A surface Zn atom (bonded to O and 2 F, and to 2 F of the adsorbate; 2.6 Å below the adsorbate-free surface's top heavy atom) beside intact adsorbed MoF6 on fluorinated wurtzite ZnO(10-10) slab, 11.9 F per nm² (surface coverage 0.75 nm⁻²) was studied in PBEsol ΔSCF on r2SCAN+rVV10 geometries (remark: its lab check passed, but had no case like this; the surface is metastable, as it has a lower form; partly dissociated, with a bond stretched by over 18%; its calibration, in a metal, may not carry over; at best metastable, as a reacted form is lower; a bond of the surface opens), where its binding energy Eb of the zinc 2p3/2 level with respect to the vacuum level of the surface without adsorbates (calibrated to one measured line) equals 1028.72 eV.